formula	symmetry	method	ΔHf [eV per atom]
Ag2Se3Mo3O16	C2	GGA-PBEsol	-1.3